At the PBE level, wurtzite AlAs [P63mc] (-2% biaxial strain in the (10-10) plane) shows a ΔE vs. the undeformed cell of 8.507 meV per atom and an average in-plane stress (σ$_{xx}$ + σ$_{yy}$)/2 (tensile > 0) of -2.926 GPa. At the r2SCAN level, Ti$_3$VAl$_2$C$_2$ [P3m1] (+2% biaxial strain in the (0001) plane, other dimensions held) shows a ΔE vs. the undeformed cell of 11.69 meV per atom and an average in-plane stress (σ$_{xx}$ + σ$_{yy}$)/2 (tensile > 0) of 6.866 GPa. At the PET-OMat-S (machine-learned potential) level, Sr$_2$CdFeO$_4$ [I4/mmm] (-0.8% biaxial strain in the (100) plane) shows a ΔE vs. the undeformed cell of 1.241 meV per atom and an average in-plane stress (σ$_{xx}$ + σ$_{yy}$)/2 (tensile > 0) of -1.653 GPa. According to PET-OMAD-S (machine-learned potential), ordered Mg$_{0.75}$Cd$_{0.25}$O [Pm-3m] (+1% biaxial strain in the (110) plane) has a ΔE vs. the undeformed cell of 2.037 meV per atom and an average in-plane stress (σ$_{xx}$ + σ$_{yy}$)/2 (tensile > 0) of 3.027 GPa. According to PET-OMat-S (machine-learned potential), 21R-silicon carbide (+1.5% uniaxial strain along [0001], other dimensions held) has a ΔE vs. the undeformed cell of 3.631 meV per atom and a uniaxial stress (+ tensile, − compressive) of 7.443 GPa. At the SevenNet-0 (machine-learned potential) level, InGa$_2$N$_3$ [R3] (+1.2% biaxial strain in the (0001) plane) shows a ΔE vs. the undeformed cell of 3.556 meV per atom and an average in-plane stress (σ$_{xx}$ + σ$_{yy}$)/2 (tensile > 0) of 3.522 GPa. At the PET-MAD-S 1.6 (machine-learned potential) level, NbTi$_3$Si$_2$Ge$_2$ [Pm] (+1.5% biaxial strain in the (001) plane) shows a ΔE vs. the undeformed cell of 4.914 meV per atom and an average in-plane stress (σ$_{xx}$ + σ$_{yy}$)/2 (tensile > 0) of 3.091 GPa. At the PBEsol level, ordered Ge$_{1.5}$Si$_{1.5}$N$_4$ [R-3m] (+3.6% uniaxial strain along [1-100], other dimensions held) (remark: doubtful) shows a ΔE vs. the undeformed cell of 20.16 meV per atom. At the SevenNet-0 (machine-learned potential) level, Sc4IrCuAl2 [R-3m] (-0.5% biaxial strain in the (0001) plane) shows a ΔE vs. the undeformed cell of 0.372 meV per atom and an average in-plane stress (σ$_{xx}$ + σ$_{yy}$)/2 (tensile > 0) of -0.653 GPa. According to PET-MAD-S 1.6 (machine-learned potential), CoNiSi$_4$ [R-3m] (-1.6% biaxial strain in the (0001) plane) has a ΔE vs. the undeformed cell of 7.095 meV per atom and an average in-plane stress (σ$_{xx}$ + σ$_{yy}$)/2 (tensile > 0) of -5.778 GPa. At the MACE-MPA-0 (machine-learned potential) level, TiTaGe$_4$ [F222] (+1% biaxial strain in the (100) plane) shows a ΔE vs. the undeformed cell of 3.513 meV per atom and an average in-plane stress (σ$_{xx}$ + σ$_{yy}$)/2 (tensile > 0) of 3.426 GPa. At the PBE level, a two-dimensional crystal of GST124 (+2% uniaxial strain along a shortest lattice vector, other dimensions held) shows a ΔE vs. the undeformed cell of 2.409 meV per atom and an in-plane uniaxial stress (+ tensile, − compressive) of 1.695 N/m.